First-principles data

r2SCAN+rVV10 predicts that orthorhombic Ag$_{2}$MnSnSe$_{4}$ [Pmn2$_{1}$, No. 31] has a field gradient Vzz (Ag) of -4.17 ×10²¹ V/m², a field gradient's asymmetry (Ag) of 0.40, a field gradient Vzz (Mn) of 1.13 ×10²¹ V/m², a field gradient's asymmetry (Mn) of 0.23, a quadrupole coupling size (Mn) of 8.99 MHz and a highest NQR line (Mn) of 2.67 MHz.

r2SCAN+rVV10 gives monoclinic C$_{7}$H$_{8}$ClNO [P2$_{1}$/c, No. 14] a field gradient Vzz (O) of -18.0 ×10²¹ V/m², a field gradient's asymmetry (O) of 0.33, a quadrupole coupling size (O) of 11.1 MHz, a highest NQR line (O) of 3.27 MHz, a field gradient Vzz (N) of 1.83 ×10²¹ V/m² and a field gradient's asymmetry (N) of 0.85.

r2SCAN meta-GGA gives orthorhombic ScIrZn [Cmcm, No. 63] a field gradient Vzz (Sc) of 3.07 ×10²¹ V/m², a field gradient's asymmetry (Sc) of 0.05, a quadrupole coupling size (Sc) of 16.3 MHz, a highest NQR line (Sc) of 3.50 MHz, a field gradient Vzz (Zn) of 9.98 ×10²¹ V/m² and a field gradient's asymmetry (Zn) of 0.19.

r2SCAN meta-GGA predicts that Ti3Nb2Rh [Cmmm] has a field gradient Vzz (Rh) of -0.92 ×10²¹ V/m² and a field gradient's asymmetry (Rh) of 0.41.

r2SCAN meta-GGA predicts that CuMnCrS4 [Imma] has a field gradient Vzz (Cu) of -0.41 ×10²¹ V/m², a field gradient's asymmetry (Cu) of 0.21, a quadrupole coupling size (Cu) of 2.16 MHz, a highest NQR line (Cu) of 1.09 MHz, a field gradient Vzz (Mn) of -0.87 ×10²¹ V/m² and a field gradient's asymmetry (Mn) of 0.56.

r2SCAN meta-GGA gives tetragonal BeCdGe$_{2}$P$_{4}$ [I$\bar{4}$, No. 82] a field gradient Vzz (Be) of 0.099 ×10²¹ V/m², a field gradient's asymmetry (Be) of 0.00, a quadrupole coupling size (Be) of 0.126 MHz, a highest NQR line (Be) of 0.063 MHz, a field gradient Vzz (Cd) of -0.25 ×10²¹ V/m² and a field gradient's asymmetry (Cd) of 0.00.

r2SCAN+rVV10 predicts that tetragonal CdTe [I4/m, No. 87] has a field gradient Vzz (Cd) of 10.1 ×10²¹ V/m², a field gradient's asymmetry (Cd) of 0.16, a field gradient Vzz (Te) of -10.7 ×10²¹ V/m² and a field gradient's asymmetry (Te) of 0.81.

r2SCAN meta-GGA predicts that Lu5Pb3 [P63/mcm] has a field gradient Vzz (Pb) of 22.6 ×10²¹ V/m² and a field gradient's asymmetry (Pb) of 0.04.

r2SCAN+rVV10 gives tetragonal RbLiSe [P4/nmm, No. 129] a field gradient Vzz (Rb) of 0.73 ×10²¹ V/m², a field gradient's asymmetry (Rb) of 0.00, a quadrupole coupling size (Rb) of 2.36 MHz, a highest NQR line (Rb) of 1.18 MHz, a field gradient Vzz (Li) of 0.076 ×10²¹ V/m² and a field gradient's asymmetry (Li) of 0.00.

r2SCAN+rVV10 predicts that hexagonal Sc$_{3}$AsTe$_{3}$ [P6$_{3}$/m, No. 176] has a field gradient Vzz (Sc) of 1.39 ×10²¹ V/m², a field gradient's asymmetry (Sc) of 0.97, a quadrupole coupling size (Sc) of 7.37 MHz, a highest NQR line (Sc) of 1.42 MHz, a field gradient Vzz (As) of 4.49 ×10²¹ V/m² and a field gradient's asymmetry (As) of 0.00.

r2SCAN+rVV10 gives hexagonal La$_{6}$FeTe$_{2}$ [P$\bar{6}$2m, No. 189] a field gradient Vzz (Fe) of 1.67 ×10²¹ V/m², a field gradient's asymmetry (Fe) of 0.76, a field gradient Vzz (Te) of -6.22 ×10²¹ V/m² and a field gradient's asymmetry (Te) of 0.02.

r2SCAN meta-GGA predicts that orthorhombic NdMnSi$_{2}$ [Cmcm, No. 63] has a field gradient Vzz (Mn) of 0.73 ×10²¹ V/m², a field gradient's asymmetry (Mn) of 0.68, a quadrupole coupling size (Mn) of 5.84 MHz and a highest NQR line (Mn) of 1.63 MHz.

r2SCAN meta-GGA predicts that cubic Rb$_{4}$NaMg$_{3}$F$_{12}$ [Im$\bar{3}$m, No. 229] has a field gradient Vzz (Rb) of 0.18 ×10²¹ V/m², a field gradient's asymmetry (Rb) of 0.00, a quadrupole coupling size (Rb) of 0.568 MHz, a highest NQR line (Rb) of 0.284 MHz, a field gradient Vzz (Na) of 0.00 ×10²¹ V/m² and a field gradient Vzz (Mg) of -2.30 ×10²¹ V/m².

r2SCAN meta-GGA gives Mg3AuAl3Si2 [P-62m] a field gradient Vzz (Mg) of -0.47 ×10²¹ V/m², a field gradient's asymmetry (Mg) of 0.43, a quadrupole coupling size (Mg) of 2.27 MHz, a highest NQR line (Mg) of 0.660 MHz, a field gradient Vzz (Al) of 0.57 ×10²¹ V/m² and a field gradient's asymmetry (Al) of 0.52.

r2SCAN+rVV10 predicts that W2MoTe4Se2 [P-6m2] has a field gradient Vzz (W) of -16.3 ×10²¹ V/m², a field gradient's asymmetry (W) of 0.00, a field gradient Vzz (Mo) of -9.01 ×10²¹ V/m², a field gradient's asymmetry (Mo) of 0.00, a quadrupole coupling size (Mo) of 4.79 MHz and a highest NQR line (Mo) of 1.44 MHz.

r2SCAN+rVV10 gives orthorhombic Ca$_{3}$SbTe [Cmce, No. 64] a field gradient Vzz (Sb) of 7.88 ×10²¹ V/m², a field gradient's asymmetry (Sb) of 0.09, a quadrupole coupling size (Sb) of 103 MHz, a highest NQR line (Sb) of 31.0 MHz, a field gradient Vzz (Te) of 8.72 ×10²¹ V/m² and a field gradient's asymmetry (Te) of 0.25.